Compound, Symmetry, Method, Remark, Result
hexagonal GaScZn3BaO7, P6_3mc, DFT-r2SCAN, -, mean Bader charge (Ba) 1.62 e; mean Bader charge (Zn) 1.26 e; mean Bader charge (Sc) 2.14 e; mean Bader charge (Ga) 1.88 e; mean Bader charge (O) -1.35 e
tetragonal Y6ZnAl intermetallic, I4/mmm, DFT-r2SCAN, -, formation energy -0.18 eV/atom
tetragonal RbMoO5PCl, P4/nmm, r2SCAN+U, -, net magnetic moment 0.00 μB/atom
orthorhombic LaPd2In5 intermetallic, Immm, DFT-r2SCAN, -, interband ε2 (3 eV) 13; interband ε2 (5 eV) 6.2
monoclinic ScKGe2O6, C2/c, DFT-r2SCAN, -, nearest neighbours (Ge–O) 1.73 Å; nearest neighbours (Sc–O) 2.05 Å; nearest neighbours (K–O) 2.68 Å
Rb2Sc2In2O7, P-31m, DFT-r2SCAN, -, "electrons per atom (filled shells, In 5p) 0.8; band centre from the valence band top (filled shells, In 5p) -2.44 eV; electrons per atom (filled shells, O 2p) 5.0; band centre from the valence band top (filled shells, O 2p) -1.37 eV"
LaCu5Ga7, Imm2, DFT-r2SCAN, -, reflectance (450 nm) 65 %; reflectance (550 nm) 70 %; reflectance (633 nm) 68 %; reflectance (650 nm) 68 %
tetragonal ordered CsSrAs0.5P0.5, P4mm, r2SCAN+rVV10, -, mean electron effective mass 0.29 m_e
orthorhombic Zr2CoAu intermetallic, Amm2, DFT-r2SCAN, -, volume 18.6 Å³/atom
rhombohedral MgZr2Al3 intermetallic, R-3m, DFT-r2SCAN, -, reflectance (450 nm) 53 %; reflectance (550 nm) 53 %; reflectance (633 nm) 57 %; reflectance (650 nm) 57 %
C12H32Er2O22, P-1, r2SCAN+rVV10, -, formation energy -1.11 eV/atom
Ca3Cu2Zn2Bi4, P-3m1, r2SCAN+rVV10, -, formation energy -0.48 eV/atom
Ca14Zn4Al12O35, F23, r2SCAN shifted to the HSE06 gap, -, direct absorption at 589 nm 7.0 per μm; efficiency of an ideal solar cell 0.5 μm thick by direct absorption 7.9 %
triclinic cesium neptunium oxide CsNp3O9, P-1, r2SCAN+U, -, mean Bader charge (Cs) 0.92 e; mean Bader charge (Np) 2.86 e; mean Bader charge (O) -1.06 e
Pd5PtSb2, Pbam, DFT-r2SCAN, -, field gradient Vzz (Sb) 0.85 ×10²¹ V/m²; field gradient's asymmetry (Sb) 0.18; quadrupole coupling size (Sb) 11.2 MHz; highest NQR line (Sb) 3.33 MHz
orthorhombic Ta2BC, Cmcm, DFT-r2SCAN, -, interband ε2 (0.5 eV) 50; interband ε2 (0.75 eV) 31; interband ε2 (1 eV) 22; interband ε2 (1.25 eV) 17; interband ε2 (1.5 eV) 12; interband ε2 (2 eV) 15
monoclinic C12H8FeN4S2, C2/c, r2SCAN+rVV10, -, energy above hull 249 meV/atom; cohesive energy 5.21 eV/atom; density 1.79 g/cm³
tetragonal gallium vanadium molybdenum oxide GaVMoO6, P4_2nm, r2SCAN+U, -, nearest neighbours (V–O) 1.88 Å; nearest neighbours (Mo–O) 1.90 Å; nearest neighbours (Ga–O) 1.94 Å
orthorhombic LaNi2Ga3 intermetallic, Cmcm, DFT-r2SCAN, -, "electrons per atom (filled shells, Ga 4s) 1.1; band centre from the Fermi level (filled shells, Ga 4s) -7.05 eV; electrons per atom (filled shells, Ga 4p) 2.2; band centre from the Fermi level (filled shells, Ga 4p) -3.42 eV"
hexagonal Hf3B2Bi, P6_3/mmc, DFT-r2SCAN, -, interband ε2 (0.5 eV) 28; interband ε2 (0.75 eV) 28; interband ε2 (1 eV) 35; interband ε2 (1.25 eV) 34; interband ε2 (1.5 eV) 31; interband ε2 (2 eV) 21
triclinic TaCuPS5, P-1, r2SCAN+rVV10, -, "band centre from the valence band top (filled shells, S 3p) -4.01 eV"
monoclinic Y4SiSeS2, P2/m, DFT-r2SCAN, -, states at the Fermi level 0.32 per eV per atom
orthorhombic AuSrBaGeSi2, Fmmm, DFT-r2SCAN, "metallic, and in good metals electrons carry most of the heat", bulk over shear modulus 1.42; longitudinal sound speed 4.51 km/s; transverse sound speed 2.72 km/s; mean sound speed 3.01 km/s; Debye temperature 304 K; minimum lattice thermal conductivity 0.64 W/(m K)
hexagonal BaSn3 intermetallic, P6_3/mmc, DFT-r2SCAN, -, bulk modulus 33 GPa